Simulation summary

We ran PBEsol on r²SCAN+rVV10 geometries on a free-standing (101) film of 6 cation layers cut from tetragonal (P42/nmc) Hf0.5Zr0.5O2 (indexed on a 3.6 × 3.6 × 5.2 Å cell, Hf and Zr in alternate planes, with 2 H2O taken up on each face, doped with 1 Ge for Hf per 45 Å² cell, dopants in the second cation layer at the face with the higher vacuum level before doping) (remark: not checked against measurements) and found that its E_sol (from rutile GeO2, releasing m-HfO2) is -0.099 eV per Ge.
When a freestanding rutile-type SnO2 (P42/mnm) nanosheet with (110) faces and a thickness of 6 cation layers (2×1 cell, bare, doped with 1 Ge for Sn per 43 Å² cell, dopants in the second cation layer) is calculated with r²SCAN+rVV10 (remark: not checked against measurements), the solution energy (taking up rutile GeO2 and giving off rutile SnO2) is 0.517 eV per Ge and the change in vacuum-level discontinuity on dopant incorporation (surface near the dopants minus remote surface) is 0.08 eV.